DFT results

We ran DD-r²SCAN on a Si-site vacancy (VSi) in beta-silicon carbide (most stable geometry for each charge state) (remark: the spin is unsure; not checked against measurements) and found that its relaxation volume (charge 0) is 3.6 Å³, its slope of the formation energy with tensile biaxial strain in the (001) plane (charge 0, minimum over orientations) is -96 meV/%, its slope of the formation energy with tensile biaxial strain in the (001) plane (charge 0, maximum over orientations) is -59 meV/%, its slope of the formation energy with tensile strain under uniaxial stress along [110] (charge 0, minimum over orientations) is -51 meV/% and its slope of the formation energy with tensile strain under uniaxial stress along [110] (charge 0, maximum over orientations) is -31 meV/%.
When interstitial Ta (Ta$_{\mathrm{i}}$) in gallium nitride (lowest-energy state along the hop path) is calculated with HSE06 (remark: a rival form or path lies close; not checked against measurements), the relaxation volume (charge +2, Fermi level at the valence band top) is 22.5 Å³ and the relaxation volume (charge +2, Fermi level at the conduction band bottom) is 34.7 Å³.
We ran HSE06 on the H–Li complex (H$_{\mathrm{i}}$–Li$_{\mathrm{Ga}}$) in beta-gallium oxide in C2/m (most stable geometry for each charge state) (remark: not checked against measurements) and found that its relaxation volume (charge 0) is 2.8 Å³.
We ran r2SCAN on N trapped at a vacancy of Pd in Pd2Si in P-62m (the lowest of the inequivalent Pd sites, N next to 2 Si) (remark: rough, from a coarse k-mesh) and found that its relaxation volume is 4.4 Å³.
When the vacancy–Al complex (VO–AlHf) in o-hafnium oxide in Pca2$_{1}$ (most stable geometry for each charge state) is calculated with r2SCAN (remark: not checked against measurements), the relaxation volume (charge 0) is -7.1 Å³.
We ran r2SCAN on the C–B complex (CSi–BSi) in α-quartz silica (most stable geometry for each charge state) (remark: the pair may not be bound; not checked against measurements) and found that its relaxation volume (charge -1, Fermi level at the valence band top) is -42.1 Å³, its relaxation volume (charge -1, Fermi level at the conduction band bottom) is -57.0 Å³, its slope of the formation energy with tensile biaxial strain in the (001) plane (charge -1, Fermi level at the valence band top) is 155 meV/%, its slope of the formation energy with tensile strain under uniaxial stress along [100] (charge -1, Fermi level at the valence band top, minimum over orientations) is 37 meV/% and its slope of the formation energy with tensile strain under uniaxial stress along [100] (charge -1, Fermi level at the valence band top, maximum over orientations) is 95 meV/%.
We ran r2SCAN on the B–B complex (BC–BC) in cubic diamond (carbon) (most stable geometry for each charge state) (remark: the pair may not be bound) and found that its relaxation volume (charge -2, Fermi level at the valence band top) is 3.8 Å³, its relaxation volume (charge -2, Fermi level at the conduction band bottom) is 2.2 Å³, its slope of the formation energy with tensile biaxial strain in the (001) plane (charge -2, Fermi level at the valence band top) is -191 meV/%, its slope of the formation energy with tensile strain under uniaxial stress along [110] (charge -2, Fermi level at the valence band top, minimum over orientations) is -95 meV/% and its slope of the formation energy with tensile strain under uniaxial stress along [110] (charge -2, Fermi level at the valence band top, maximum over orientations) is -93 meV/%.
When the N–F complex (NO–FO) in corundum (alumina) (most stable geometry for each charge state) is calculated with HSE06 (remark: not checked against measurements), the relaxation volume (charge +1, Fermi level at the valence band top) is 4.0 Å³ and the relaxation volume (charge +1, Fermi level at the conduction band bottom) is 12.2 Å³.
We ran DD-r²SCAN on the F–C complex (F$_{\mathrm{i}}$–C$_{\mathrm{Ge}}$) in germanium (most stable geometry for each charge state) and found that its relaxation volume (charge +1, Fermi level at the valence band top) is -9.4 Å³, its relaxation volume (charge +1, Fermi level at the conduction band bottom) is -1.7 Å³, its slope of the formation energy with tensile biaxial strain in the (001) plane (charge +1, Fermi level at the valence band top, minimum over orientations) is 34 meV/%, its slope of the formation energy with tensile biaxial strain in the (001) plane (charge +1, Fermi level at the valence band top, maximum over orientations) is 68 meV/%, its slope of the formation energy with tensile strain under uniaxial stress along [110] (charge +1, Fermi level at the valence band top, minimum over orientations) is -25 meV/% and its slope of the formation energy with tensile strain under uniaxial stress along [110] (charge +1, Fermi level at the valence band top, maximum over orientations) is 67 meV/%.
When interstitial Al (Al$_{\mathrm{i}}$) in zircon-type hafnium silicate (lowest-energy state along the hop path) is calculated with PBEsol (remark: not checked against measurements), the relaxation volume (charge +3, Fermi level at the valence band top) is 8.8 Å³ and the relaxation volume (charge +3, Fermi level at the conduction band bottom) is 19.8 Å³.
When a native Rh interstitial (Rh$_{\mathrm{i}}$) in cubic rhodium silicide in P2$_{1}$3 (non-split, open-site interstitial, lowest E$_{f}$ of those found) is calculated with r2SCAN, the relaxation volume (128-site supercell) is 25.6 Å³ and the Bader charge of the interstitial Rh atom is -1.73 e.
When S on Si's site in fluorite-type CoSi2 in Fm-3m is calculated with r2SCAN (remark: not checked against measurements), the relaxation volume is 0.3 Å³, the slope of the formation energy with tensile biaxial strain in the (001) plane is -3 meV/% and the slope of the formation energy with tensile strain under uniaxial stress along [100] is -1 meV/%.
When Ge substituting for Si at an extrinsic stacking fault (ESF) on (111) in cubic silicon in Fd-3m (charge state 0) is calculated with r²SCAN (VASP), the relaxation volume (far from the fault) is 2.1 Å³.
When interstitial Au (Au$_{\mathrm{i}}$) in β-silicon nitride in P6$_{3}$/m (lowest-energy state along the hop path) is calculated with HSE06 (remark: not checked against measurements), the relaxation volume (charge -1, Fermi level at the valence band top) is 5.1 Å³ and the relaxation volume (charge -1, Fermi level at the conduction band bottom) is 2.9 Å³.
We ran r2SCAN on Ti replacing Ni (TiNi) in MnP-type nickel monosilicide in Pnma (remark: not checked against measurements) and found that its relaxation volume is 9.4 Å³, its slope of the formation energy with tensile biaxial strain in the (001) plane is -71 meV/% and its slope of the formation energy with tensile strain under uniaxial stress along [100] is -36 meV/%.
When S replacing Ti (STi) in rock salt titanium carbide in Fm-3m is calculated with PBEsol (remark: not checked against measurements), the relaxation volume is 2.0 Å³, the slope of the formation energy with tensile biaxial strain in the (001) plane is -52 meV/% and the slope of the formation energy with tensile strain under uniaxial stress along [100] is -21 meV/%.
We ran r2SCAN on a native Ca interstitial (Ca$_{\mathrm{i}}$) in cubic Al2 Ca1 in Fd-3m (non-split, open-site interstitial, lowest E$_{f}$ of those found) and found that its relaxation volume (96-site supercell) is 35.7 Å³ and its Bader charge of the interstitial Ca atom is 0.98 e.
When Co replacing Zr (CoZr) in monoclinic zirconia in P2$_{1}$/c (most stable geometry for each charge state) is calculated with HSE06 (remark: not checked against measurements), the relaxation volume (charge -1, Fermi level at the valence band top) is -2.7 Å³ and the relaxation volume (charge -1, Fermi level at the conduction band bottom) is -2.1 Å³.
We ran r2SCAN on Ag on Ti's site in α-Ti in P63/mmc (remark: the same calculation in PBEsol missed its lab check) and found that its relaxation volume is -0.7 Å³, its slope of the formation energy with tensile biaxial strain in the (001) plane is 28 meV/% and its slope of the formation energy with tensile strain under uniaxial stress along [100] is 9 meV/%.
When antisite Zn on the In sublattice (ZnIn) in monoclinic IGZO in P2/m (chemically ordered cations, lowest-energy relaxed structure in each charge state) is calculated with DD-r²SCAN (remark: not checked against measurements), the relaxation volume (charge -1, Fermi level at the valence band top) is -4.7 Å³, the relaxation volume (charge -1, Fermi level at the conduction band bottom) is -8.4 Å³, the slope of the formation energy with tensile biaxial strain in the (001) plane (charge -1, Fermi level at the valence band top) is 42 meV/% and the slope of the formation energy with tensile strain under uniaxial stress along [100] (charge -1, Fermi level at the valence band top) is 30 meV/%.
We ran HSE06 on an Y-site vacancy (VY) in bixbyite yttrium oxide (most stable geometry for each charge state) (remark: not checked against measurements) and found that its relaxation volume (charge -3, Fermi level at the valence band top) is 14.3 Å³, its relaxation volume (charge -3, Fermi level at the conduction band bottom) is 0.3 Å³, its slope of the formation energy with tensile biaxial strain in the (001) plane (charge -3, Fermi level at the valence band top) is -135 meV/%, its slope of the formation energy with tensile strain under uniaxial stress along [110] (charge -3, Fermi level at the valence band top, minimum over orientations) is -97 meV/% and its slope of the formation energy with tensile strain under uniaxial stress along [110] (charge -3, Fermi level at the valence band top, maximum over orientations) is -12 meV/%.
When a native Ni interstitial (Ni$_{\mathrm{i}}$) in orthorhombic Al3 Ni1 in Pnma (non-split, open-site interstitial, lowest E$_{f}$ of those found) is calculated with r2SCAN, the relaxation volume (128-site supercell) is 8.8 Å³.
When H migration by the interstitial mechanism in CuAl2 in I4/mcm (at the highest saddle for diffusion along [001], H next to 4 Al) is calculated with r2SCAN (remark: rough, from a coarse k-mesh), the relaxation volume is 2.7 Å³.
When a Zr-vacancy complex (VAu–ZrAu) in gold (lowest-energy state along the hop path) is calculated with RPBE (remark: the same calculation in PBEsol missed its lab check), the relaxation volume is -4.1 Å³.